First-principles data

Within HSE06, Bi on In's site in zinc-blende InP (F-43m) (in its lowest form at each charge) is found to have a relaxation volume in charge state +1 with the Fermi level at the valence band maximum of 13.0 Å^3, a relaxation volume in charge state +1 with the Fermi level at the conduction band minimum of 27.2 Å^3, a slope of defect formation energy vs. (001) biaxial tensile strain, charge state +1, Fermi level at VBM of -52 meV/% and a slope of defect formation energy vs. tensile strain, uniaxial stress along [110], charge +1, Fermi level at the valence band edge of -26 meV/%.
Te_As–Si_As in zinc-blende AsGa (charge-state-specific ground-state geometry) was studied in HSE06, where its relaxation volume ΔV_rel of the 0 charge state equals 11.8 Å^3, its biaxial strain coefficient of the defect formation energy ((001) plane, tensile positive), lowest value over all orientations, charge state 0 equals -62 meV/%, its maximum dE_f/dε over defect orientations for biaxial tensile strain in the (001) plane, charge state 0 equals -60 meV/% and its formation energy change per unit tensile strain under [110] uniaxial stress, defect charge 0 equals -30 meV/%.
Within HSE06, La on Al's site next to Si on Al's site in alpha-Al2O3 (R-3c) (in its lowest form at each charge) (remark: not checked against measurements) is found to have a relaxation volume in charge state +1 with the Fermi level at the valence band maximum of 14.7 Å^3, a relaxation volume in charge state +1 with the Fermi level at the conduction band minimum of 22.9 Å^3, a slope of defect formation energy vs. (001) biaxial tensile strain, charge state +1, Fermi level at VBM of -427 meV/% and a slope of defect formation energy vs. tensile strain, uniaxial stress along [100], charge +1, Fermi level at the valence band edge of -150 meV/%.
Se_Si–As_Si in diamond cubic Si (Fd-3m) (charge-state-specific ground-state geometry) was studied in r2SCAN, where its relaxation volume ΔV_rel of the 0 charge state equals 7.8 Å^3, its strain derivative of the formation energy in charge state 0 under tensile biaxial strain in the (001) plane equals -60 meV/%, its strain derivative of the defect formation energy for uniaxial stress along [110] (tensile strain positive), charge state 0, minimum over defect orientations equals -62 meV/% and its rate of change of the formation energy with uniaxial-stress tensile strain along [110], q = 0, highest value over orientations equals 6 meV/%.
Within HSE06, N on O's site next to N on O's site in alpha-quartz GeO2 (P3121) (in its lowest form at each charge) (remark: not checked against measurements) is found to have a relaxation volume ΔV_rel of the 0 charge state of -22.1 Å^3, a strain derivative of the formation energy in charge state 0 under tensile biaxial strain in the (001) plane of 107 meV/%, a strain derivative of the defect formation energy for uniaxial stress along [100] (tensile strain positive), charge state 0, minimum over defect orientations of -29 meV/% and a rate of change of the formation energy with uniaxial-stress tensile strain along [100], q = 0, highest value over orientations of 113 meV/%.
V_N–In_Ga in wurtzite GaN (P63mc) (charge-state-specific ground-state geometry) was studied in r2SCAN (remark: not checked against measurements), where its relaxation volume in charge state +1 with the Fermi level at the valence band maximum equals 4.8 Å^3, its relaxation volume in charge state +1 with the Fermi level at the conduction band minimum equals 10.5 Å^3, its slope of defect formation energy vs. (001) biaxial tensile strain, charge state +1, Fermi level at VBM equals -98 meV/%, its dE_f/dε for uniaxial stress ∥ [100] (ε > 0 in tension, q = +1, EF = E_VBM, min. over orientations) equals -56 meV/% and its maximum strain derivative of the defect formation energy over orientations, uniaxial tension along [100], charge state +1, Fermi level at the VBM equals -21 meV/%.
He interstitial migration in NTa (P-62m) (at the highest-energy transition state for diffusion along [001], He coordinated by 3 Ta and 3 N) was studied in r2SCAN (remark: rough, from a coarse k-mesh), where its V_rel equals 4.8 Å^3.
Within HSEsol, Mg on Si's site next to interstitial Na in α-quartz SiO2 (P3221) (in its lowest form at each charge) (remark: depends on the cell's size; not checked against measurements) is found to have a relaxation volume ΔV_rel of the 0 charge state of 36.9 Å^3.
Br interstitial migration in CoSi (P213) (on the way Br takes a site of Co and pushes that atom out, at the highest saddle for diffusion in three dimensions, Br next to 2 Co and 3 Si, host Co/Si displaced off the lattice sites) was studied in r2SCAN (remark: rough, from a coarse k-mesh), where its V_rel equals 31.4 Å^3.
A K_i center in zircon-type O4SiZr (in the lowest-lying minimum on its diffusion path) was studied in PBEsol (remark: not checked against measurements), where its relaxation volume in charge state +1 with the Fermi level at the valence band maximum equals 14.8 Å^3 and its relaxation volume in charge state +1 with the Fermi level at the conduction band minimum equals 19.0 Å^3.
A P_i center in AlCo (Pm-3m) (other low-energy P position, neighbors Co ×3 and Al ×2, 1.03 Å to the nearest regular Co lattice site, off-site host Co) was studied in r2SCAN (remark: run without spin, though r2SCAN would give the crystal moments; rough, from a coarse k-mesh), where its V_rel equals 23.6 Å^3.
Si on Ga's site next to a vacancy of Ga in zinc-blende GaP (F-43m) (in its lowest form at each charge) was studied in DD-r2SCAN (remark: the spin is unsure; not checked against measurements), where its relaxation volume ΔV_rel of the 0 charge state equals -12.1 Å^3, its biaxial strain coefficient of the defect formation energy ((001) plane, tensile positive), lowest value over all orientations, charge state 0 equals 38 meV/%, its maximum dE_f/dε over defect orientations for biaxial tensile strain in the (001) plane, charge state 0 equals 99 meV/%, its strain derivative of the defect formation energy for uniaxial stress along [110] (tensile strain positive), charge state 0, minimum over defect orientations equals -13 meV/% and its rate of change of the formation energy with uniaxial-stress tensile strain along [110], q = 0, highest value over orientations equals 60 meV/%.
Within HSE06, an Au_i center in rutile O2Sn (in the lowest-lying minimum on its diffusion path) (remark: not checked against measurements) is found to have a relaxation volume in charge state +1 with the Fermi level at the valence band maximum of 17.6 Å^3 and a relaxation volume in charge state +1 with the Fermi level at the conduction band minimum of 26.5 Å^3.
Within HSE06, Nb_Zr–Ca_Zr in m-O2Zr (charge-state-specific ground-state geometry) (remark: the pair may not be bound; not checked against measurements) is found to have a relaxation volume in charge state -3 with the Fermi level at the valence band maximum of 9.1 Å^3 and a relaxation volume in charge state -3 with the Fermi level at the conduction band minimum of 10.8 Å^3.
I trapped at a vacancy of N in TiAlN2 (I41/amd) (I next to 3 Al and 3 Ti and 10 N) was studied in r2SCAN (remark: rough, from a coarse k-mesh), where its V_rel equals 25.3 Å^3.
V_F–O_F in α-CaF2 (charge-state-specific ground-state geometry) was studied in r2SCAN (remark: not checked against measurements), where its relaxation volume in charge state -1 with the Fermi level at the valence band maximum equals 5.9 Å^3 and its relaxation volume in charge state -1 with the Fermi level at the conduction band minimum equals -4.9 Å^3.